Simulation summary

InCdRhLi2 (R-3m) / PBEsol, fully quasi-harmonic / fully quasi-harmonic average linear thermal expansivity at 300 K using the PBEsol functional: 19.6 10⁻⁶/K
Ni16Ta6Si7 (Fm-3m) / PBEsol / fully quasi-harmonic average linear thermal expansivity at 300 K using the PBEsol functional: 8.8 10⁻⁶/K / PBEsol percentage of the other modes' thermal expansion cancelled at 300 K by phonons that stiffen on expansion: 0.0 %
ThLa4P3S2 (I4/mmm) / PBEsol, fully quasi-harmonic / fully quasi-harmonic average linear thermal expansivity at 300 K using the PBEsol functional: 8.0 10⁻⁶/K
CoNpB4 (Pbam) / PBEsol / fully quasi-harmonic average linear thermal expansivity at 300 K using the PBEsol functional: 6.2 10⁻⁶/K / proportion of the positive thermal expansion contribution cancelled by negative-Grüneisen phonons at 300 K in PBEsol: 0.0 %
ZrNa2Ge2O7 (P-1) / PBEsol, fully quasi-harmonic / fully quasi-harmonic average linear thermal expansivity at 300 K using the PBEsol functional: 10.4 10⁻⁶/K
NaB3O5 (Cc) / PBEsol, fully quasi-harmonic / fully quasi-harmonic average linear thermal expansivity at 300 K using the PBEsol functional: 17.1 10⁻⁶/K
LiSrSF (P4/nmm) / PBEsol / fully quasi-harmonic average linear thermal expansivity at 300 K using the PBEsol functional: 20.8 10⁻⁶/K / PBEsol percentage of the other modes' thermal expansion cancelled at 300 K by phonons that stiffen on expansion: 0.0 %
Rh8Ni12V3B6 (Fm-3m) / PBEsol / fully quasi-harmonic average linear thermal expansivity at 300 K using the PBEsol functional: 8.1 10⁻⁶/K / PBEsol percentage of the other modes' thermal expansion cancelled at 300 K by phonons that stiffen on expansion: 0.0 %
Al2CuZr (R-3m) / PBEsol / fully quasi-harmonic average linear thermal expansivity at 300 K using the PBEsol functional: 11.1 10⁻⁶/K / PBEsol percentage of the other modes' thermal expansion cancelled at 300 K by phonons that stiffen on expansion: 0.0 %